Calculations on Sc4BCl6 (Pbam) (r2SCAN structure, axes c < a < b) with LAK + Boltzmann transport with a constant mean free path (remark: the same calculation in r2SCAN missed its lab check; so anisotropic that a polycrystal's value can lie far from the mean) yield an apparent carrier density 1/(e·abs(⟨RH⟩)) at 295 K of 0.114 ×10²² cm⁻³. Calculations on Hf2Ge (hafnium germanide) (I4/mcm, tetragonal) (at the r2SCAN equilibrium geometry) with PBEsol + Boltzmann transport with a constant mean free path (remark: the same calculation in r2SCAN missed its lab check; so anisotropic that a polycrystal's value can lie far from the mean) yield an apparent carrier density 1/(e·abs(⟨RH⟩)) at 295 K of 1.08 ×10²² cm⁻³ and a Hall mobility at 295 K divided by the mean free path in nm of 3.15 cm²/(V s). Calculations on the Na-In compound Na2In (C2221, orthorhombic) (after r2SCAN structural relaxation, unit cell with a < c < b) with PBEsol + Boltzmann transport with a constant mean free path (remark: the same calculation in r2SCAN missed its lab check; its Fermi surface is small, so slight doping could change this greatly) yield an apparent carrier density 1/(e·abs(⟨RH⟩)) at 295 K of 0.0583 ×10²² cm⁻³ and a Hall mobility at 295 K divided by the mean free path in nm of 6.24 cm²/(V s). Calculations on ThCr2Si2-type BaNi2As2 (at the r2SCAN equilibrium geometry) with PBEsol + Boltzmann transport with a constant mean free path (remark: the same calculation in r2SCAN missed its lab check; so anisotropic that a polycrystal's value can lie far from the mean) yield an apparent carrier density 1/(e·abs(⟨RH⟩)) at 295 K of 14.9 ×10²² cm⁻³ and a Hall mobility at 295 K divided by the mean free path in nm of 0.371 cm²/(V s).